First-principles data

Formula	Case	Method	Remark	¹⁷O NMR quadrupolar coupling parameter C_Q [MHz]	η_Q
a-InGaZnO4 (low density, 5.53 g/cc)	O atom (of a hydroxyl; neighbours In at 2.10 Å (which has 6 O), In at 2.23 Å (4 O); H at 0.974 Å; 0.97 Å from the defect) at interstitial H (charge -1; as a hydroxyl; nearest metals In at 2.6 Å, In at 2.7 Å, In at 2.9 Å, Ga at 3.1 Å and In at 3.3 Å)	r2SCAN	such values missed their lab check; a learned potential made the glass; metals trap two of the electrons, and in HSE06 such forms are almost never as stable as charge +1; the sign means little, as η is near 1	-5.68	0.98